Computed values

r²SCAN+rVV10 predicts that tetragonal LaRuP (P4/nmm) has a mean atomic volume of 21.6 A^3/atom. DFT (r2SCAN) predicts that DyNiZn (P-62m) has a mean atomic volume of 17.4 A^3/atom.